{"formula": "CuHo2O5Sr", "sg": "No. 62", "xc": "r²SCAN", "electron effective mass along b [m_0]": 7.5, "electron effective mass along the a axis [m_0]": 13}
{"formula": "NaTiVF6", "sg": "C2/c", "xc": "r2SCAN+U shifted to the HSE06 gap", "direct absorption onset at α = 1 μm⁻¹ [eV]": 3.39, "theoretical absorption edge offset above Eg [eV]": 0.61, "direct absorption onset at α = 10 μm⁻¹ [eV]": 3.44, "direct absorption coefficient at 589 nm [per μm]": 0.00, "ideal PCE at 0.5 μm absorber thickness (direct transitions only) [%]": 0.7}
{"formula": "AgHgKSe2", "sg": "No. 12", "xc": "r2SCAN+rVV10", "Vzz(K) [×10²¹ V/m²]": -0.33, "η of the EFG at K": 0.98, "K quadrupolar coupling magnitude [MHz]": 0.482, "highest ν_NQR(K) [MHz]": 0.277, "Vzz(Ag) [×10²¹ V/m²]": 17.8, "η of the EFG at Ag": 0.01}
{"formula": "Au2MgPd8", "sg": "No. 12", "xc": "r²SCAN", "total spin mag. moment incl. SO coupling [μB per formula unit]": 0.69}
{"formula": "GdGe2Ru2", "sg": "No. 139", "xc": "r²SCAN", "interband ε2 at 3 eV": 11, "interband ε2 at 5 eV": 8.8}
{"formula": "LiYb2IrO6", "sg": "P21/c", "xc": "r²SCAN", "shortest Ir–O bond length [Å]": 1.94, "shortest Li–O bond length [Å]": 2.05, "shortest Yb–O bond length [Å]": 2.22}
{"formula": "Bi2DyK3Se6", "sg": "No. 12", "xc": "r2SCAN+rVV10", "electron density-of-states effective mass [m_0]": 0.91, "NC (300 K) [cm⁻³]": 2.2e+19, "energy separation to the next conduction band [eV]": 0.84, "effective mass of holes [m_0]": 0.87, "valence-band density-of-states effective mass [m_0]": 5.6, "effective density of states for holes at room temperature [cm⁻³]": 3.4e+20}
{"formula": "AgBS2", "sg": "No. 4", "xc": "r²SCAN", "elastic modulus c44 [GPa]": 22.2, "elastic modulus c55 [GPa]": 10.6, "elastic modulus c66 [GPa]": 15.4, "elastic modulus c15 [GPa]": -2.7, "elastic modulus c25 [GPa]": 3.6, "elastic modulus c35 [GPa]": 0.2}
{"formula": "Au2GaZn4", "sg": "No. 12", "xc": "r²SCAN", "N(EF) with SOC [per eV per atom]": 0.24}
{"formula": "FeIr2", "sg": "No. 12", "xc": "r²SCAN", "mean Bader charge on iron atoms [e]": 0.73, "mean Bader charge on iridium atoms [e]": -0.37}
{"formula": "BiPbRb", "sg": "No. 44", "xc": "r2SCAN+rVV10", "mean Bader charge on rubidium atoms [e]": 0.72, "mean Bader charge on lead atoms [e]": -0.15, "mean Bader charge on bismuth atoms [e]": -0.57}
{"formula": "RuB", "sg": "I41md", "xc": "r²SCAN", "mean Bader charge on ruthenium atoms [e]": 0.04, "mean Bader charge on boron atoms [e]": -0.04}
{"formula": "BaAg3Si", "sg": "I4mm", "xc": "r²SCAN", "L* (CIELAB colour)": 79, "a*": 0.00, "CIELAB b* (+ yellow, − blue)": -3, "CIELAB chroma C*": 3}
{"formula": "La6PdCl11", "sg": "C2/m", "xc": "r2SCAN+rVV10 shifted to the HSE06 gap", "static refractive index n(0)": 3.07, "electronic dielectric constant": 9.45, "real part of the complex refractive index at 589 nm": 1.67, "zero-frequency electronic birefringence Δn(0)": 0.881, "birefringence at a wavelength of 589 nm": 0.553, "direct absorption onset at α = 1 μm⁻¹ [eV]": 0.53}
{"formula": "BaLaO4Sc", "sg": "No. 107", "xc": "r2SCAN + SOC", "hole-band spin splitting [meV]": 9, "conduction band spin-splitting energy [meV]": 0.00}
{"formula": "Sb2AsSe2", "sg": "C2/m", "xc": "r2SCAN+rVV10", "me* [m_0]": 0.19}